Calculated properties

Within r²SCAN, FeNiPt4 (Cmmm) is found to have an electron occupation of the 3d subshell per iron atom of 6.4, a centroid of the occupied Fe 3d PDOS (E_F = 0) of -4.06 eV, an electron occupation of the 3d subshell per nickel atom of 8.7, a centroid of the occupied Ni 3d PDOS (E_F = 0) of -2.34 eV, an electron occupation of the 5d subshell per platinum atom of 9.0 and a centroid of the occupied Pt 5d PDOS (E_F = 0) of -3.57 eV.
Within HSE06, K2MnNb6Cl18 (R-3) is found to have a maximum absolute local magnetic moment on Mn (atomic-sphere integration) of 4.55 μB.
FePt3Ga (C2/c) was studied in r²SCAN, where its saturation magnetisation μ_0M_s equals 0.62 T and its spin polarization at E_F equals -28 %.
Within r²SCAN, Fe2VS4 (P-1) is found to have a plasma frequency of 1.48 eV, a √⟨v_F²⟩ of 1.78 ×10⁵ m/s, an electrical resistivity times electron MFP of 41.5 ×10⁻¹⁶ Ω m², an ω_p,min of 1.16 eV, a largest principal plasma frequency of 1.83 eV and a best-axis ρλ of 28.2 ×10⁻¹⁶ Ω m².
Within r²SCAN, TlCuHg2F8 (P-1) is found to have an average volume per atom of 14.1 A^3/atom.
AgAlSiO4 (R3c) was studied in r²SCAN, where its average volume per atom equals 18.1 A^3/atom.
Hf6C5 (C2/m) was studied in r²SCAN, where its Hf-5d N(E_F) per eV per Hf atom equals 0.29 and its C-2p N(E_F) per eV per C atom equals 0.082.
YFe2B2 (P-1) was studied in r²SCAN, where its theoretical bandgap energy equals 0.00 eV.
Sc2PtS (Cmcm) was studied in r²SCAN, where its mean atoms-in-molecules (AIM) basin volume for Sc equals 10.6 Å^3, its mean atoms-in-molecules (AIM) basin volume for Pt equals 27.6 Å^3 and its mean atoms-in-molecules (AIM) basin volume for S equals 25.1 Å^3.
AgGaCl4 (I-4) was studied in r²SCAN+rVV10, where its bulk modulus equals 13 GPa.
Li4ZrF8 (Pnma) was studied in r²SCAN, where its average Li Bader charge equals 0.92 e, its average Zr Bader charge equals 2.89 e and its average F Bader charge equals -0.82 e.
VCr2Ge (Ama2) was studied in r²SCAN, where its formation energy equals -0.14 eV atom⁻¹.